Task: estimate the DFT-HSE06 result for the Cu vacancy in orthorhombic CuHg₂InS₄ [Pmn2₁, no. 31].
Answer: transition level above valence band (0/-1) 0.03 eV and transition level below conduction band (0/-1) 0.69 eV